[r2SCAN meta-GGA] amorphous Ru50Ta50 with one Ru atom replaced by Y, mean over sites (remark: this method missed its lab check; a learned potential made the glass; only 1 site gave a value; sites were chosen for an easy hop of the host's atom): Q − Q_self for the vacancy hop, with Ru as the self-diffusing atom (barrier difference less binding) = -1.83 eV